First-principles data

- monoclinic Hf₃S₄SeTe [Cm, #8]: HSE06+D3 lattice constant a 19.14 Å, lattice constant b 3.692 Å, lattice constant c 6.339 Å, density 6.451 g/cm³, mean distance to the nearest neighbour 2.573 Å, β of the conventional cell 90.27 °
- ZrNbCN [Pmm2], O substituting for N (next to 4 Nb and 2 Zr), 1 in 8: DFT-r2SCAN lattice constant a 3.211 Å, lattice constant b 4.557 Å, lattice constant c 6.449 Å, mean distance from the doped site to its 6 nearest neighbours 2.406 Å, change in volume per atom 0.597 %
- orthorhombic Hf₃ZrRu₄ [Pmmm, #47]: DFT-r2SCAN lattice constant a 3.242 Å, lattice constant b 4.573 Å, lattice constant c 9.150 Å
- orthorhombic BaLa₂O₄ [Cmcm, #63], O-site P (next to 2 Ba and 2 La), 12.5% P: DFT-r2SCAN lattice constant a 3.590 Å, lattice constant b 12.26 Å, lattice constant c 12.85 Å, mean distance from the doped site to its 4 nearest neighbours 3.104 Å, change in volume per atom 9.714 %
- Mg12AuIn3 [P4/mmm]: DFT-r2SCAN lattice constant a 4.415 Å, lattice constant c 17.53 Å
- MgTaRu2 [Fm-3m], Hf substituting for Ta, 12.5% Hf: DFT-r2SCAN lattice constant a 6.235 Å, mean distance from the doped site to its 8 nearest neighbours 2.736 Å, change in volume per atom 0.527 %
- rhombohedral strontium hafnate [R3̄c, #167], Hf-site vanadium, 1 in 6: DFT-r2SCAN lattice constant a 5.751 Å, lattice constant c 13.96 Å, mean distance from the doped site to its 6 nearest neighbours 1.957 Å, change in volume per atom -2.724 %
- tetragonal Ag₆SiSO₈ [I4₁/amd, #141], Ag-site Au (4-fold site), 1 in 12: DFT-r2SCAN lattice constant a 6.925 Å, lattice constant c 18.08 Å, mean distance from the doped site to its 4 nearest neighbours 2.568 Å, change in volume per atom -0.089 %
- O1-NiO2 [P-3m1], Cr substituting for Ni, 1 in 9: r²SCAN+D3(BJ) lattice constant a 2.785 Å, lattice constant c 4.404 Å, mean distance from the doped site to its 6 nearest neighbours 1.895 Å, change in volume per atom 1.091 %
- orthorhombic CaPtAs [Pmc2₁, #26]: DFT-r2SCAN lattice constant a 4.394 Å, lattice constant b 8.671 Å, lattice constant c 6.709 Å, density 8.056 g/cm³, mean distance to the nearest neighbour 2.626 Å, shortest distance between two atoms 2.390 Å
- LaYO3 [P-6m2], Zr substituting for La, 1 in 6: DFT-r2SCAN lattice constant a 6.080 Å, lattice constant c 3.130 Å, mean distance from the doped site to its 6 nearest neighbours 2.174 Å, change in volume per atom -3.102 %
- Ba2In2Bi2P [C2/m]: DFT-r2SCAN lattice constant a 13.15 Å, lattice constant b 4.387 Å, lattice constant c 8.657 Å, density 6.763 g/cm³, mean distance to the nearest neighbour 2.927 Å, β of the conventional cell 110.4 °